Calculated properties

detailed balance with unit sticking on r2SCAN+rVV10//rev-vdW-DF2 predicts that atomic Br on Mo(110) (remark: the same calculation in rev-vdW-DF2 missed its lab check on binding energies) has a log10 of the desorption rate constant in s⁻¹ at 200 °C of -30.4, a log10 of the desorption rate constant in s⁻¹ at 300 °C of -22.6 and a log10 of the desorption rate constant in s⁻¹ at 400 °C of -17.1. rev-vdW-DF2 gives the decomposition of surface-bound HCOOH to surface-bound CHOH and O on Ir(111) with 11.6 coadsorbed F atoms per nm² (1.03 nm² of surface per periodic cell) (remark: this method missed its lab check on clean surfaces' barriers; any barrier to entering the layer is left out) a transition-state energy relative to the gas-phase reactant of 0.07 eV. GGA-PBEsol gives nitrogen interstitial impurity at the Σ3 (111)[1$\bar{1}$0] symmetric tilt grain boundary of CsCl-type NiAl (one segregated atom for every 0.57 nm² of boundary) (remark: not checked against measurements) a Δ(2γ_int) per solute atom in the Rice-Wang model, solute at its most stable site on either fracture surface (negative = embrittling) of -0.57 eV. LAK on r2SCAN geometries gives the 24 Zn atoms in low-density a-InGaZnO$_4$ model with ρ = 5.53 g·cm⁻³ (sample 7, generated by quenching, no defect introduced) (remark: such values missed their lab check; a learned potential made the glass) an all-site mean magnitude of C_Q (eQV_zz/h) for ⁶⁷Zn of 22.7 MHz, a ⁶⁷Zn QCC C_Q (mean magnitude over the 21 atoms with oxygen coordination number 4) of 22.7 MHz and a ⁶⁷Zn QCC C_Q (mean magnitude over the 3 atoms with oxygen coordination number 5) of 22.5 MHz.